{"compound": "3R-tungsten diselenide", "method": "DFT-HSE06", "calculated electronic band gap [eV]": 1.54, "experiment": "WSe2 (phase not stated): band gap = 1.2 eV (layer-type structure)"}